When orthorhombic PtZrGe (001) (space group Pnma) (thickness t = 7.7 Å) is calculated with HSEsol, the density of states within about 0.2 eV of the Fermi level is 0.419 states/eV per atom.
We ran PBEsol on rhombohedral RuTaPb$_{2}$O$_{6}$ (space group R$\bar{3}$) and found that its density of states within about 0.2 eV of the Fermi level is 0.353 states/eV per atom, its spin polarisation near the Fermi level is -75.26 %, its shear modulus (Hill average) is 48.47 GPa, its Young's modulus (Hill average) is 134.4 GPa, its elastic constant C11 is 257.3 GPa and its elastic constant C12 is 188.0 GPa.
We ran r²SCAN+SOC on hexagonal PbZr$_{2}$C (11$\bar{2}$0) (space group P6$_{3}$/mmc) (thickness t = 5.1 Å) (remark: doubtful) and found that its density of states within about 0.2 eV of the Fermi level is 0.586 states/eV per atom.
When the Cu2DySi2 (1 0 0) surface (space group #139) (5.9 Å thick) is calculated with r2SCAN (remark: doubtful: the cell isn't fully relaxed), the density of states within about 0.2 eV of the Fermi level is 0.866 states/eV per atom, the spin polarisation near the Fermi level is -53.20 % and the largest spin moment on one atom is 4.898 μB.
When hexagonal In$_{3}$Pt$_{2}$Ca$_{3}$ (10$\bar{1}$0) (space group P$\bar{6}$2m) (thickness t = 12.7 Å) is calculated with HSE06 (remark: doubtful), the density of states within about 0.2 eV of the Fermi level is 0.436 states/eV per atom.
We ran LDA on tetragonal Pt$_{4}$Mo$_{5}$ (space group I4/mmm) and found that its density of states within about 0.2 eV of the Fermi level is 0.809 states/eV per atom.
When the (100) surface of W2RuPt (space group I4/mmm) (7.8 Å film) is calculated with LDA (remark: doubtful), the density of states within about 0.2 eV of the Fermi level is 0.920 states/eV per atom.
We ran HSEsol on monoclinic Pt$_{4}$Sr$_{3}$Ge$_{2}$ (110) (space group C2/m) (thickness t = 7.9 Å) and found that its density of states within about 0.2 eV of the Fermi level is 0.378 states/eV per atom.
We ran TASK on an ultrathin sheet of monoclinic PtNbS$_{2}$Se$_{2}$ (space group Pm) (1-layer-thick film) and found that its density of states within about 0.2 eV of the Fermi level is 0.565 states/eV per atom.
When cubic InNiRhMg (110) (space group F$\bar{4}$3m) (thickness t = 6.6 Å) is calculated with r2SCAN, the density of states within about 0.2 eV of the Fermi level is 0.426 states/eV per atom.
We ran HSE06 on tetragonal SnPtRhSc (100) (space group I$\bar{4}$m2) (thickness t = 8.4 Å) and found that its density of states within about 0.2 eV of the Fermi level is 0.508 states/eV per atom.
We ran r2SCAN on tetragonal AlGa$_{2}$CuSr (100) (space group I$\bar{4}$m2) (thickness t = 6.3 Å) (remark: doubtful) and found that its density of states within about 0.2 eV of the Fermi level is 0.447 states/eV per atom.
When hexagonal Al$_{3}$PtY$_{3}$Si$_{2}$ (space group P$\bar{6}$2m) is calculated with HSE12, the density of states within about 0.2 eV of the Fermi level is 0.300 states/eV per atom.
We ran HSE06 on the (110) surface of Sc3Te2S2 (space group C2/m) (10.7 Å film) and found that its density of states within about 0.2 eV of the Fermi level is 0.194 states/eV per atom.
We ran PBEsol on rhombohedral MoTaN (11$\bar{2}$0) (space group R3m) (thickness t = 5.9 Å) (remark: doubtful: the cell's symmetry or starting geometry may have kept it from a lower structure) and found that its density of states within about 0.2 eV of the Fermi level is 0.831 states/eV per atom.
When tetragonal ZnMgSr$_{2}$ (space group P4/mmm) is calculated with rev-vdW-DF2, the density of states within about 0.2 eV of the Fermi level is 0.742 states/eV per atom and the mean Fermi velocity is 4.410 10⁵ m/s.